Simulation summary

[PBE] CoNiPd (space group P3m1, No. 156): magnetic moment per atom = 0.93 μB/atom
[rSCAN] GeMn (space group P2₁3, No. 198), (001) face, 9.4 Å thick film: magnetic moment per atom = 1.30 μB/atom
[PBEsol] CoCu (space group P-6m2), (11-20) surface, 7.4 Å film: magnetic moment per atom = 0.84 μB/atom
[PBE] NiFe (space group P-6m2), (11-20) surface, 8.6 Å film: magnetic moment per atom = 1.70 μB/atom